According to PBE, the (1 0 0) matlockite-type YOCl surface (film thickness 5.9 Å) has a mean nearest-neighbor separation of 2.347 angstrom, a geometric slab thickness excluding atomic radii of 5.810 angstrom and a closest atom–atom distance of 2.175 angstrom. According to PBEsol, the (1 0 0) Al₄CuRu surface (I422, No. 97) (film thickness 11.9 Å) has a mean nearest-neighbor separation of 2.489 angstrom, a geometric slab thickness excluding atomic radii of 10.23 angstrom and a closest atom–atom distance of 2.436 angstrom. According to PBEsol, the (0001) hexagonal SnNi₃ surface (film thickness 4.2 Å) has a mean nearest-neighbor separation of 2.470 angstrom, a geometric slab thickness excluding atomic radii of 2.575 angstrom and a closest atom–atom distance of 2.414 angstrom. According to PBE, the (1 1 0) NaCl surface (film thickness 10.0 Å) has a mean nearest-neighbor separation of 2.769 angstrom, a geometric slab thickness excluding atomic radii of 8.052 angstrom and a closest atom–atom distance of 2.717 angstrom. At the PBEsol level, the (11-20) surface of In2PAs (P3m1) (6.3 Å film) shows a mean nearest-neighbor separation of 2.552 angstrom, a geometric slab thickness excluding atomic radii of 4.800 angstrom and a closest atom–atom distance of 2.499 angstrom. At the r²SCAN level, the (0 1 0) CsGeBr₂Cl surface (Cm, No. 8) (film thickness 4.0 Å) shows a mean nearest-neighbor separation of 2.642 angstrom, a geometric slab thickness excluding atomic radii of 3.683 angstrom and a closest atom–atom distance of 2.319 angstrom. At the PBEsol level, the (1 0 0) ZnNaSb surface (P4/nmm, No. 129) (film thickness 11.0 Å) shows a mean nearest-neighbor separation of 2.825 angstrom, a geometric slab thickness excluding atomic radii of 9.210 angstrom and a closest atom–atom distance of 2.600 angstrom. At the LDA level, the (1 1 0) GaSb surface (film thickness 12.8 Å) shows a mean nearest-neighbor separation of 2.609 angstrom, a geometric slab thickness excluding atomic radii of 11.23 angstrom and a closest atom–atom distance of 2.593 angstrom. At the PBE level, the (0 0 1) Al₃Ag₂ surface (C2/m, No. 12) (film thickness 5.0 Å) shows a mean nearest-neighbor separation of 2.680 angstrom, a geometric slab thickness excluding atomic radii of 3.380 angstrom and a closest atom–atom distance of 2.666 angstrom. At the PBE level, the (1 0 0) AlB₂N₃ surface (Imm2, No. 44) (film thickness 5.5 Å) shows a mean nearest-neighbor separation of 1.558 angstrom, a geometric slab thickness excluding atomic radii of 4.161 angstrom and a closest atom–atom distance of 1.462 angstrom. At the r²SCAN level, the (112̄0) ordered In₀.₄Ga₀.₆P₀.₂As₀.₈ surface (R3m, No. 160) (film thickness 4.1 Å) shows a mean nearest-neighbor separation of 2.411 angstrom, a geometric slab thickness excluding atomic radii of 2.863 angstrom and a closest atom–atom distance of 2.322 angstrom. At the PBE level, the (112̄0) AlYN₂ surface (R3m, No. 160) (film thickness 5.1 Å) shows a mean nearest-neighbor separation of 1.958 angstrom, a geometric slab thickness excluding atomic radii of 3.724 angstrom and a closest atom–atom distance of 1.835 angstrom.